Computed values

(1 2 1)-oriented orthorhombic AsCa₃N surface, outermost layer 4 Ca, subsurface Ca by DFT-r2SCAN => depth of empty surface states below the conduction band minimum 0.56 eV, direction-averaged surface stress (tensile positive) 0.7 N/m
Al₂Ru₃Si₃ (P1̄), Ti dopant on an Al site, 2i Wyckoff site with reduced coordinates (0.42, 0.67, 0.06) by r2SCAN with HSE06 band edges (remark: further charges may be stable) => charge-state transition level (+1/0) referenced to the VBM 0.21 eV, donor ionization energy (+1/0) 0.40 eV